First-principles data

Ni6GaSi in P4/mmm by WC -> DOS near E_F (about ±0.2 eV) 0.923 states/eV per atom
HfTiB2 in P21/m, no. 11, -1% biaxial strain in the (001) plane by GGA-PBE -> DOS near E_F (about ±0.2 eV) 0.501 states/eV per atom, total energy per atom referenced to zero strain 3.735 meV/atom, average in-plane stress (tensile positive) -4.626 GPa
beta-tin Si in I41/amd by SCAN -> DOS near E_F (about ±0.2 eV) 0.333 states/eV per atom, average Fermi velocity 13.20 10⁵ m/s
Co5Ag2Cu in P3m1, no. 156, -2.25% biaxial strain in the (0001) plane by DFT-LDA -> DOS near E_F (about ±0.2 eV) 0.868 states/eV per atom, spin polarization around the Fermi energy -58.85 %, largest on-site spin moment 1.608 μ_B
Pd3In5Al in P3m1, no. 156 by WC -> DOS near E_F (about ±0.2 eV) 0.362 states/eV per atom
NiCu2Al2 in R3m, no. 160 by LAK -> DOS near E_F (about ±0.2 eV) 0.446 states/eV per atom
PtWSe4 in P2/m, no. 10 by vdW-DF2 -> DOS near E_F (about ±0.2 eV) 0.591 states/eV per atom
Sc3TiN4 in Pm-3m, no. 221 by GGA-PBEsol (remark: doubtful) -> DOS near E_F (about ±0.2 eV) 0.160 states/eV per atom
La2AlAs3 in P-6m2 by GGA-PBE -> DOS near E_F (about ±0.2 eV) 0.441 states/eV per atom
WReSe4 in P-6m2, no. 187 by rev-vdW-DF2 -> DOS near E_F (about ±0.2 eV) 0.588 states/eV per atom, spin polarization around the Fermi energy 11.88 %, largest on-site spin moment 0.339 μ_B
RuCoNiSi6 in P3m1, no. 156, +0.5% biaxial strain in the (10-10) plane by GGA-PBEsol -> DOS near E_F (about ±0.2 eV) 0.371 states/eV per atom, total energy per atom referenced to zero strain 0.411 meV/atom, average in-plane stress (tensile positive) 1.029 GPa
Co3Pd3In2Sn2 in Pmm2, no. 25 by r²SCAN -> DOS near E_F (about ±0.2 eV) 0.558 states/eV per atom, spin polarization around the Fermi energy -29.58 %, largest on-site spin moment 1.696 μ_B
FePtPdNi in P2/m, no. 10 by r²SCAN+rVV10 -> DOS near E_F (about ±0.2 eV) 0.810 states/eV per atom, average Fermi velocity 3.521 10⁵ m/s, spin polarization around the Fermi energy -62.55 %, largest on-site spin moment 3.305 μ_B
HfCoNiSi2 in I-4m2, no. 119, +0.75% biaxial strain in the (100) plane by GGA-PBEsol -> DOS near E_F (about ±0.2 eV) 0.709 states/eV per atom, spin polarization around the Fermi energy 5.94 %, largest on-site spin moment 0.248 μ_B, total energy per atom referenced to zero strain 1.423 meV/atom, average in-plane stress (tensile positive) 2.305 GPa
Mn3CuAu2Sn2 in Amm2, no. 38, +2% uniaxial strain along [100], other dimensions held by GGA-PBE -> DOS near E_F (about ±0.2 eV) 0.779 states/eV per atom, spin polarization around the Fermi energy -45.71 %, largest on-site spin moment 3.454 μ_B, total energy per atom referenced to zero strain 2.668 meV/atom, σ (uniaxial, tension positive) 2.272 GPa
ThCr2Si2-type BaRu2As2 by GGA-PBEsol -> DOS near E_F (about ±0.2 eV) 0.351 states/eV per atom, orientationally averaged unscreened plasma frequency 3.008 eV, basal-plane Drude plasma energy ħω_p 3.201 eV, intraband plasma frequency ω_p (E ∥ c) 2.578 eV, (ρλ)_avg over directions 26.17 10⁻¹⁶ Ω m², (ρλ)_ab 24.09 10⁻¹⁶ Ω m²
zirconium mononitride (ZrN) in P63/mmc, no. 194, +2.25% biaxial strain in the (10-10) plane by r²SCAN -> DOS near E_F (about ±0.2 eV) 0.289 states/eV per atom, total energy per atom referenced to zero strain 20.15 meV/atom, average in-plane stress (tensile positive) 11.55 GPa
Bi4TeSe3 in R-3m, no. 166 by DFT-LDA -> DOS near E_F (about ±0.2 eV) 0.538 states/eV per atom
AuCuBi in P4/nmm, no. 129 by GGA-PBEsol -> DOS near E_F (about ±0.2 eV) 0.364 states/eV per atom
NbMoRuCo in Pmmm, no. 47, +1.2% biaxial strain in the (001) plane by GGA-PBE -> DOS near E_F (about ±0.2 eV) 1.147 states/eV per atom, average Fermi velocity 4.194 10⁵ m/s, average in-plane stress (tensile positive) 2.338 GPa
Pt5InAl in P4/mmm, no. 123 by GGA-PBE -> DOS near E_F (about ±0.2 eV) 0.650 states/eV per atom, polycrystalline shear modulus in the Voigt-Reuss-Hill approximation 55.90 GPa, Young's modulus (Voigt–Reuss–Hill average) 152.0 GPa, elastic stiffness c11 240.1 GPa, elastic stiffness c12 162.8 GPa, elastic stiffness c13 150.3 GPa
VZn3 in Pm-3m, no. 221, -4.5% biaxial strain in the (001) plane by GGA-PBEsol -> DOS near E_F (about ±0.2 eV) 0.491 states/eV per atom, average Fermi velocity 3.589 10⁵ m/s
PtPdNi2Ge4 in Pm, no. 6 by revTPSS -> DOS near E_F (about ±0.2 eV) 0.347 states/eV per atom
Ba2RuPbO6 in P4/mmm, +3.6% uniaxial strain along [100], other dimensions held by GGA-PBE -> DOS near E_F (about ±0.2 eV) 0.156 states/eV per atom, spin polarization around the Fermi energy -12.12 %, largest on-site spin moment 1.870 μ_B